[ωB97M-V/C-PCM//B3LYP-D4] H2O2-induced Ge–Si bond oxidation with F⁻ participation in aqueous medium for a cluster mimicking SiGe (Ge(SiH3)3-SiH3), 1 mol dm⁻³ preassociated etchant, 3 further water molecules treated explicitly, oxidation in more than one elementary step (remark: this method missed its lab check; the change with temperature is unreliable; ωB97M-V's barriers for Ge and SiGe are far above those from measured etch rates): log10 of the Eyring rate per bond in s⁻¹ (80 °C, 1 mol/L of preassociated etchant) = -0.9
[ωB97M-V/C-PCM//B3LYP-D4] the aqueous cleavage of the Ge-O bond of Ge(OH)3-OSiH3 (a cluster model of SiGe's oxide) by HF2⁻, 2 further explicit waters, etchant at 1 mol/L, associative path (remark: this method missed its lab check; the change with temperature is unreliable): log10 of the Eyring rate per bond in s⁻¹ (80 °C, 1 mol/L of etchant) = 6.6